r²SCAN gives a (310)-oriented Nb$_2$B surface (space group I4/mcm) a work function of 3.90 eV.